First-principles data

We ran rev-vdW-DF2 on BiTaSe4 (space group C2/m, No. 12) (lattice parameters set to BiTaS4 values) and found that its theoretical band gap is 0.00 eV.
We ran HSE12 on Mn2CoGe (space group P4/mmm, No. 123) (remark: doubtful: it relaxed to a cell whose proportions differ from the given one's by over 8%) and found that its theoretical band gap is 0.00 eV.
When Ba3Sn2O7 (space group Cmmm, No. 65) ((100) biaxial strain, ε∥ = -2.4%, ε⊥ = 0) is calculated with HSE06, the theoretical band gap is 3.70 eV.
When Mn2FeGe (space group P4/mmm, No. 123) is calculated with r²SCAN (remark: doubtful: it relaxed to a cell whose proportions differ from the given one's by over 8%), the theoretical band gap is 0.00 eV.